Calculated properties

With rev-vdW-DF2, we obtain for a (001) slab of ZnInGa (space group C2/m, No. 12) (17.9 Å thick film) a computed E_gap of 0.00 eV.
With HSE06, we obtain for a (11-20) slab of Cd2In2O5 (space group R3m, No. 160) (5.3 Å thick film) a computed E_gap of 1.84 eV.
Calculations on a (001) slab of orthorhombic NiGe (8.6 Å thick film) with PBEsol yield a computed E_gap of 0.00 eV.
With HISS, we obtain for a (010) slab of Cd4HgS4Se (space group Imm2, No. 44) (6.3 Å thick film) a computed E_gap of 2.47 eV.
With PBEsol, we obtain for the (100) surface of LaRuIrB2 (space group I-4m2) (5.9 Å film) a computed E_gap of 0.00 eV.
Calculations on a (11-20) slab of Hf3N4 (space group R-3m, No. 166) (5.1 Å thick film) with HSE06 yield a computed E_gap of 1.42 eV. In experiments on bulk Hf3N4 (cubic Th3P4 type, I-43d), the band gap is 1.8 eV (nearly direct; spectroscopy combined with theory, soft X-ray spectroscopy).
Calculations on a (110) slab of Fe5Co3Pd2 (space group P4/mmm, No. 123) (7.7 Å thick film) with PBEsol yield a computed E_gap of 0.00 eV.
With TM, we obtain for a (100) slab of CaNiCN (space group P4/nmm, No. 129) (8.6 Å thick film) a computed E_gap of 0.00 eV.